First-principles data

formula & space group & system & functional & remark & result & measured \\
\hline
LaCuO3 & Ama2 & - & r2SCAN & - & ΔH$_{f}$ -2.24 eV atom⁻¹ & - \\
B$_{2}$NP & Pmc2$_{1}$ & (110) slab, 12.5 Å thick film & HLE17 & - & IP 6.49 eV & - \\
Pd$_{12}$In$_{3}$Sn & P4/mmm & Ge incorporated on the In sublattice (site 1 of 2), 1 of 6 replaced & PBEsol & - & density of states within about 0.4 eV of the Fermi energy 0.687 states/eV per atom & - \\
TiNiGeSi & Pmn2$_{1}$ & (100) slab, 7.7 Å thick film & SevenNet-0 (machine-learned potential) & - & γ$_{surf}$ 0.85 J/m² & - \\
hcp Ag & P63/mmc & (10-11) surface, 6.6 Å film & PET-OMAD-S (machine-learned potential) & - & γ$_{surf}$ 1.09 J/m² & Ag (Fm-3m): mean surface energy = 1.14 J/m² (crystal-vapour) \\
ScZrRuIr & F-43m & W substituting for Sc, 1 in 8 & AM05 & doubtful: it includes the strain energy of another functional's geometry & substitution energy E$_{sub}$ 2.88 eV & - \\
W$_{4}$Mo$_{3}$ & C2/m & neutral vacancy on the W sublattice (site 2 of 2), 28-atom cell, Mo-rich growth conditions & TM & doubtful: it includes the strain energy of another functional's geometry & formation energy 3.91 eV & - \\
MgIr2Zn6 & R-3m & (11-20) surface, 14.6 Å film & HSE12s & - & work function Φ 3.82 eV & - \\
Re$_{3}$SnS$_{4}$Te$_{4}$ & R3m & Se incorporated on the S sublattice (next to 3 Re), 1 of 16 replaced & vdW-DF2 & - & density of states within about 0.4 eV of the Fermi energy 0.427 states/eV per atom & - \\
Ag$_{2}$SiSe$_{3}$ & P2$_{1}$/c & S incorporated on the Se sublattice (4-fold site), 1 of 12 replaced & HSE06 & - & computed largest energy gap near the Fermi level 1.788 eV; computed energy gap between occupied and unoccupied states 1.788 eV & - \\
Pt2Si & P31m & Nb substituting for Pt (4-fold site), 1 in 18 & PBEsol & - & unit cell dimension c 3.565 angstrom & - \\
ordered Ta$_{0.5}$Nb$_{1.5}$Ru & Amm2 & - & HSE06 & - & ΔH$_{f}$ -0.35 eV atom⁻¹ & - \\
AgMnO$_{2}$ & C2/m & (010) slab, 8.6 Å thick film & PET-OMat-S (machine-learned potential) & not the ground state & γ$_{surf}$ 0.97 J/m² & - \\
MoGeSi & P4/mmm & (110) surface, 4.6 Å film & PBEsol & - & γ$_{surf}$ 2.07 J/m² & - \\
NaC$_{2}$O$_{2}$ & P2$_{1}$/c & - & HSE06 & - & computed largest energy gap near the Fermi level 4.079 eV; computed energy gap between occupied and unoccupied states 4.079 eV & - \\
Sb$_{3}$Te$_{2}$Se$_{2}$ & C2/m & - & r²SCAN+D3(BJ)-ATM & doubtful: it includes the strain energy of another functional's geometry & ΔH$_{f}$ -0.12 eV atom⁻¹ & - \\